Computed values

LAK on r2SCAN geometries gives a Ga atom (bonded to 5 O; 3.24 Å from the defect) at interstitial H (charge -1; as a hydroxyl; nearest metals Ga at 2.4 Å, Ga at 2.4 Å, Zn at 2.5 Å, In at 3.1 Å and In at 3.2 Å) in InGaZnO4 quenched into the amorphous state at 3 K ps⁻¹ (remark: such values missed their lab check; a learned potential made the glass; metals trap two of the electrons, and in HSE06 such forms are almost never as stable as charge +1; includes a lasting rearrangement of the glass) a ⁷¹Ga quadrupole coupling constant (C_Q) of 20.3 MHz.